Calculated properties

[PBEsol] Sr6Pt2Au (space group P-31m, #162), +1.2% biaxial strain in the (0001) plane (remark: doubtful: the k-mesh, or the interpolation on it, may be too coarse): electronic density of states near the Fermi level (within about 0.2 eV) = 0.520 states/eV per atom
[r²SCAN] Sn4SiC3 (space group R3m, #160): electronic density of states near the Fermi level (within about 0.2 eV) = 0.317 states/eV per atom
[r²SCAN] TiWAlC (space group P-6m2, #187), -0.5% uniaxial strain along [1-100]: electronic density of states near the Fermi level (within about 0.2 eV) = 0.552 states/eV per atom, strain energy per atom = 0.306 meV per atom, uniaxial stress σ (positive in tension) = -1.464 GPa
[r²SCAN] AgCuCl6 (space group R-3, #148), at 3 GPa: electronic density of states near the Fermi level (within about 0.2 eV) = 0.814 states/eV per atom
[PBEsol] La4Os4AlGa (space group C2, #5): electronic density of states near the Fermi level (within about 0.2 eV) = 0.796 states/eV per atom
[r²SCAN] Sc3Au2In (space group P4/mmm): electronic density of states near the Fermi level (within about 0.2 eV) = 0.649 states/eV per atom, polycrystalline shear modulus in the Voigt-Reuss-Hill approximation = 34.76 GPa, polycrystalline Young's modulus (Hill) = 93.09 GPa, elastic constant C11 = 126.6 GPa, elastic constant C12 = 80.80 GPa, elastic constant C13 = 86.01 GPa
[AM05] PdNi3Au3In3 (space group P3m1, #156), -2.4% biaxial strain in the (0001) plane, other dimensions held: electronic density of states near the Fermi level (within about 0.2 eV) = 0.508 states/eV per atom
[LDA] ZrNi2Si2 (space group I4/mmm, #139), +2.25% shear strain between [100] and [001]: electronic density of states near the Fermi level (within about 0.2 eV) = 0.582 states/eV per atom
[HSEsol] Cu3Se2 (space group R32, #155): electronic density of states near the Fermi level (within about 0.2 eV) = 0.517 states/eV per atom, polycrystalline shear modulus in the Voigt-Reuss-Hill approximation = 25.98 GPa, polycrystalline Young's modulus (Hill) = 70.35 GPa, elastic constant C11 = 119.9 GPa, elastic constant C12 = 60.34 GPa, elastic constant C13 = 64.38 GPa
[LDA] MoTiCSi (space group R3m, #160), at 6 GPa: electronic density of states near the Fermi level (within about 0.2 eV) = 0.780 states/eV per atom, ⟨vF⟩ = 3.445 10⁵ m/s
[r²SCAN] In3GeBi (space group P21/m) (remark: doubtful): electronic density of states near the Fermi level (within about 0.2 eV) = 0.444 states/eV per atom
[rev-vdW-DF2] PtCuZn4 (space group C2/m): electronic density of states near the Fermi level (within about 0.2 eV) = 0.301 states/eV per atom
[PBEsol] rutile VO2 (space group P4_2/mnm, #136): electronic density of states near the Fermi level (within about 0.2 eV) = 0.507 states/eV per atom, spin polarisation near the Fermi level = 81.73 %, maximum site-projected spin moment = 0.861 μB
[r2SCAN+SOC] NbMoAl6 (space group P4/mmm, #123), -4.5% uniaxial strain along [001]: electronic density of states near the Fermi level (within about 0.2 eV) = 0.427 states/eV per atom, strain energy per atom = 24.91 meV per atom, uniaxial stress σ (positive in tension) = -11.99 GPa
[PBEsol] Ru3CoNiAl5 (space group P4mm, #99), at 4 GPa: electronic density of states near the Fermi level (within about 0.2 eV) = 0.555 states/eV per atom
[PBEsol] TiPdNi4 (space group F-43m, #216), +2.4% uniaxial strain along [001]: electronic density of states near the Fermi level (within about 0.2 eV) = 1.076 states/eV per atom, strain energy per atom = 4.872 meV per atom, uniaxial stress σ (positive in tension) = 5.639 GPa